Within HSE06, Na₃AuS₂ (space group R3̄c) is found to have a calculated band gap of 3.51 eV.

BaMn2P2 (space group P-3m1) was studied in r2SCAN, where its calculated band gap equals 0.10 eV.